With LDA on r2SCAN+rVV10 geometries, we obtain for a free-standing (111) film of 3 cation layers cut from monoclinic (P21/c) HfO2 (with 4 H2O taken up on each face per 49 Å² cell) (remark: not checked against measurements; sensitive to the arrangement of H) a magnitude of the vacuum-level offset between the two faces of 0.00 eV. Calculations on a vacuum-separated ZrO2 (001) slab containing 6 cation layers and constructed from the monoclinic structure (space group P21/c) (surface loading of 2 NH3 for every 27 Å² of each face) with PBEsol on r2SCAN+rVV10 geometries (remark: not checked against measurements; sensitive to the arrangement of H) yield a magnitude of the vacuum-level offset between the two faces of 0.00 eV. With LDA on r2SCAN+rVV10 geometries, we obtain for a free-standing (110) film of 6 cation layers cut from tetragonal (P42/nmc) Hf0.5Zr0.5O2 (indexed on a 3.6 × 3.6 × 5.2 Å cell, Hf and Zr in alternate planes, with 1 H2O taken up on each face per 26 Å² cell) (remark: not checked against measurements; it may have no barrier to the lower form; sensitive to the arrangement of H; only metastable) a magnitude of the vacuum-level offset between the two faces of 0.02 eV.